Simulation summary

When the reaction O-H* + O-Y(OH)2* → (O)2Y(OH)* + H2O (condensation; following O-H* + YCp3 → O-Y(C5H5)2* + CpH and then O-Y(C5H5)2* + H2O → O-Y(C5H5)(OH)* + CpH and then O-Y(C5H5)(OH)* + H2O → O-Y(OH)2* + CpH; the grafted Y is bonded to two O and one OH of the surface) on amorphous SiO2 with 4.1 OH per nm² (1.45 nm² cell) is calculated with HSE06-D3(BJ)//r2SCAN+rVV10 (remark: a surface group had already gained or lost an atom, unlike in the equation; may be largely strain; one patch of a glass that a learned potential made; the starting fragment isn't quite the equation's), the calculated gap of the thin slab with its surface states (after the step, with any gaseous product gone) is 6.56 eV, the highest occupied level of the slab (after the step, with any gaseous product gone, relative to vacuum) is -8.03 eV and the lowest unoccupied level of the slab (after the step, with any gaseous product gone, relative to vacuum) is -1.47 eV.
We ran r2SCAN on HSE06 geometries on Nb on Hf's site next to Si on Hf's site in monoclinic HfO2 [P21/c] (charge -1, spin 1, about C1 symmetry, nucleus: Si with 5 O at 1.69 to 1.86 Å, part of the defect, 3.26 Å from the atom with the most spin) and found that its net spin on the atom (in its Voronoi cell) is 0.022 electrons.